First-principles data

## interstitial Mo in amorphous ZrO2, charge +2, Fermi level at mid-gap, mean over cells' lowest sites
r²SCAN+rVV10 on r²SCAN geometries results
remark: not checked against measurements; a learned potential made the glass; charge or spin leaves the guest in some cells
solution energy relative to bulk Mo: 0.45 eV
solution energy relative to a free Mo atom: -5.53 eV

## interstitial Cr in amorphous InGaZnO4, charge +4, Fermi level at mid-gap, mean over cells' lowest sites
HSE06 on r²SCAN geometries results
remark: not checked against measurements; a learned potential made the glass
solution energy relative to a free Cr atom: -7.41 eV

## interstitial Co in amorphous SnO2, charge +3, Fermi level at mid-gap, mean over cells' lowest sites
DD-PBE0 on r²SCAN geometries results
remark: not checked against measurements; a learned potential made the glass
solution energy relative to a free Co atom: -7.50 eV

## RhSi [Pnma], Ar trapped at a vacancy of Rh, Ar next to 3 Rh and 5 Si, host Si displaced off the lattice sites, including the vacancy's formation, Ar taken from Ar gas, removed Rh referred to the pure element
DFT-r2SCAN results
remark: not checked against measurements
E_sol (no ZPE): 8.48 eV
ZPE-corrected solution energy: 8.52 eV

## Ni2Al3 [P-3m1], Hf incorporated on the Al sublattice, the lowest of the inequivalent sites
optB86b-vdW on r²SCAN geometries results
remark: not checked against measurements
solution energy of Hf relative to bulk Hf and bulk Al: 0.99 eV

## TiAlN2 [I41/amd], He trapped at a vacancy of Ti, He next to 6 N, one Al atom moved from its own site to a site of Ti, including the vacancy's formation, He taken from He gas, removed Ti referred to the pure element
RPBE on rescaled r²SCAN geometries results
remark: not checked against measurements
E_sol (no ZPE): 3.47 eV
solution energy E_sol with r²SCAN ZPE: 3.58 eV

## interstitial Mn in amorphous Si3N4, charge 0, mean over cells' lowest sites
HSE06 on r²SCAN geometries results
remark: not checked against measurements; a learned potential made the glass; the guest binds to a flaw of the glass in some cells; this method may prefer other sites
solution energy relative to a free Mn atom: -2.63 eV

## an extra Ni atom in amorphous Y2O3, charge 0, mean over cells' lowest sites
DD-PBE0 on r²SCAN geometries results
remark: not checked against measurements; a learned potential made the glass; an electronic state is unsure; the glass settled further in some cells
solution energy relative to a free Ni atom: -2.27 eV